Calculated properties

Q: What does r2SCAN give for Fe2Al5 (P4/mmm, no. 123)?
A: The magnetization M is 0.0 μ_B/atom.

Task: estimate the r2SCAN result for the Nb4CrC4(100) surface (I4/m, no. 87).
Answer: specific surface energy 2.3 J/m^2

Q: What does r2SCAN+rVV10 give for CuZnP (F-43m, no. 216) (no spin)?
A: The B_0 is 110 GPa.

Task: estimate the r2SCAN+U result for Zn2VO(PO4)2 (I4cm, no. 108).
Answer: formation energy per atom -2.3 eV per atom